With r²SCAN, we obtain for orthorhombic intermetallic CaZn (space group Cmcm, #63) a volume of 26 Å³ per atom. Calculations on monoclinic barium yttrium silver sulfide BaYAgS3 (space group P21/m, #11) with HSE yield an electronic permittivity of 5.38, a refractive index of 2.32, a birefringence of 0.125, a reflectance below the gap of 0.158 and an electronic polarisability of 21.2 Å³ per formula unit.